First-principles data

formula  space group  case  method  remark  result  experiment
HfTiRhAu3  P4mm  -  r2SCAN meta-GGA  -  power reflection coefficient at 589 nm 49.70 %; index of refraction at 589 nm 4.044; extinction coefficient k at 589 nm 2.591; extinction coefficient k at 193 nm 2.396  -
Pt3AgGa2  P4/mmm  -  GAM  doubtful: it relaxed to a cell whose proportions differ from the given one's by over 8%  power reflection coefficient at 589 nm 55.52 %; index of refraction at 589 nm 2.396; extinction coefficient k at 589 nm 3.165; index of refraction at 193 nm 2.004; extinction coefficient k at 193 nm 1.904  -
PdAuSn  #216  -  MN15-L  -  power reflection coefficient at 589 nm 69.86 %; index of refraction at 589 nm 0.962; extinction coefficient k at 589 nm 2.986; index of refraction at 193 nm 1.219; extinction coefficient k at 193 nm 1.626  -
Ga4AlN2P3  #160  at 10 GPa  DFT (PBEsol)  -  power reflection coefficient at 589 nm 27.50 %; index of refraction at 589 nm 3.200; extinction coefficient k at 589 nm 0.127; index of refraction at 193 nm 1.643; extinction coefficient k at 193 nm 2.908  -
Sc3Sn  #221  -  DFT (PBEsol)  doubtful: two programs disagree under PBEsol  power reflection coefficient at 589 nm 53.70 %; extinction coefficient k at 589 nm 3.072; index of refraction at 193 nm 0.815  -
Au3Al  Immm  -  mTASK  -  power reflection coefficient at 589 nm 69.22 %; index of refraction at 589 nm 1.976; extinction coefficient k at 589 nm 4.102; index of refraction at 193 nm 1.477; extinction coefficient k at 193 nm 1.506  -
CaMg2Ag4  #139  -  WC  -  power reflection coefficient at 589 nm 80.67 %; index of refraction at 589 nm 0.949; extinction coefficient k at 589 nm 3.980; index of refraction at 193 nm 0.832; extinction coefficient k at 193 nm 1.406  -
V3GaC  #63  at 1.5 GPa  DFT (PBEsol)  -  power reflection coefficient at 589 nm 49.21 %; index of refraction at 589 nm 3.302; extinction coefficient k at 589 nm 2.738; index of refraction at 193 nm 1.897; extinction coefficient k at 193 nm 2.244  -
NbWMo6  #123  -  MS-B86bl  -  power reflection coefficient at 589 nm 58.42 %; index of refraction at 589 nm 3.944; extinction coefficient k at 589 nm 3.675; index of refraction at 193 nm 0.871; extinction coefficient k at 193 nm 3.214  -
BaAl2SnO6  #123  -  r2SCAN meta-GGA  -  power reflection coefficient at 589 nm 15.01 %; index of refraction at 589 nm 2.031; extinction coefficient k at 589 nm 0.611; index of refraction at 193 nm 2.177; extinction coefficient k at 193 nm 0.397  -
Sc2C  #164  at 8 GPa  AM05  -  power reflection coefficient at 589 nm 39.52 %; index of refraction at 589 nm 2.511; extinction coefficient k at 589 nm 2.068; index of refraction at 193 nm 1.784; extinction coefficient k at 193 nm 1.825  -
Zr5TaSi4  P4/m  -  DFT (PBEsol)  -  power reflection coefficient at 589 nm 50.22 %; index of refraction at 589 nm 3.275; extinction coefficient k at 589 nm 2.835; index of refraction at 193 nm 2.109; extinction coefficient k at 193 nm 2.510  -
TlGeP  P3m1  -  DFT-LDA  -  power reflection coefficient at 589 nm 42.67 %; index of refraction at 589 nm 3.683; extinction coefficient k at 589 nm 1.941; index of refraction at 193 nm 0.942; extinction coefficient k at 193 nm 2.397  -
RuNiCu5Al  #25  -  DFT (PBEsol)  -  power reflection coefficient at 589 nm 62.44 %; index of refraction at 589 nm 3.175; extinction coefficient k at 589 nm 4.048; index of refraction at 193 nm 1.391; extinction coefficient k at 193 nm 1.991  -
Cu2HgSnSe4  I-4  -  DFT (PBEsol)  -  power reflection coefficient at 589 nm 34.71 %; index of refraction at 589 nm 3.036; extinction coefficient k at 589 nm 1.520; index of refraction at 193 nm 1.855; extinction coefficient k at 193 nm 2.097  -
γ-Si3N4  -  -1.5% biaxial strain in the (111) plane  HSE06+BSE  -  power reflection coefficient at 589 nm 15.07 %; index of refraction at 589 nm 2.269  unstrained Si3N4 (amorphous): refractive index = 2.05 (298 K)